Crystal; Space group; Theory; Remark; Intrinsic Seebeck coefficient at 300 K with DOS scattering [μV/K]; Intrinsic Seebeck coefficient at 600 K with DOS scattering [μV/K]; Intrinsic Seebeck coefficient at 900 K with DOS scattering [μV/K]
Lu3BiO3; No. 12; HSE06+SOC; -; 845; 461; 339
CaIr2Ge2; No. 139; r2SCAN+SOC; The undoped crystal's own electrons and holes change the coefficient by 10 μV/K or more up to 10²¹ per cm³ at 300 K, up to 10²¹ at 600 K and up to 10²¹ at 900 K, and the second set's often at heavier doping and lower temperature too. Those values, of which some even have their sign reversed, hang on the overlap, and on giving electrons and holes the same relaxation time; -1; -1; -3